{"compound": "Cu5/H-Si(111), with one H on every top Si atom", "system": "lowest-energy structure found, unreacted with the surface", "method": "rev-vdW-DF2", "remark": "the same calculation in r2SCAN+rVV10 missed its lab check; includes a change of depth between the clusters; a larger cell may hold a lower, longer shape; rests on an intact structure that is metastable against reacting with the surface", "energy to split into adsorbed clusters of 3 and 2 atoms [eV]": 1.52}